Calculated properties

With r²SCAN, we obtain for Ca2IrZn3Ga4 (P-4m2) a bandwidth of hyperbolic dispersion of 0.00 eV and an average interband dielectric loss factor ε″ over the 800–2500 nm band of 37. With r²SCAN, we obtain for hexagonal Ga₂ZnMgSc₂ (P6̄m2, No. 187) a bandwidth of hyperbolic dispersion of 0.00 eV and an average interband dielectric loss factor ε″ over the 800–2500 nm band of 32. With r²SCAN, we obtain for Ni9Ga2Te (P4/mmm) a bandwidth of hyperbolic dispersion of 0.00 eV and an average interband dielectric loss factor ε″ over the 800–2500 nm band of 59. Calculations on tetragonal RhZr₂Sc (I4/mmm, No. 139) with r²SCAN yield a bandwidth of hyperbolic dispersion of 0.00 eV and an average interband dielectric loss factor ε″ over the 800–2500 nm band of 41. With r²SCAN, we obtain for monoclinic In₃Pt₂MgBa₂ (Cm, No. 8) a bandwidth of hyperbolic dispersion of 0.00 eV and an average interband dielectric loss factor ε″ over the 800–2500 nm band of 32. Calculations on tetragonal Pd₃Rh (I4/mmm, No. 139) with r²SCAN yield a bandwidth of hyperbolic dispersion of 0.00 eV and an average interband dielectric loss factor ε″ over the 800–2500 nm band of 64. With r²SCAN, we obtain for hexagonal Zn₆Zr₂Hf (P6/mmm, No. 191) a bandwidth of hyperbolic dispersion of 0.00 eV and an average interband dielectric loss factor ε″ over the 800–2500 nm band of 19. With r²SCAN, we obtain for orthorhombic Mg₄LaCa (Imm2, No. 44) a bandwidth of hyperbolic dispersion of 0.00 eV and an average interband dielectric loss factor ε″ over the 800–2500 nm band of 46.